Crystal & System & Method & Result \\
\hline
Rh$_3$Ni$_4$ & thin film exposing the (001) face, thickness ≈ 12 Å, indexed as {100} in the underlying cubic cell, Ir substituted for the outermost Rh & GGA-PBEsol & calculated electronic band gap 0.00 eV \\
zircon gadolinium vanadate & Lu on the Gd site ($\mathrm{Lu_{Gd}}$), site fraction 1/6 & HSE & substitutional energy 0.11 eV \\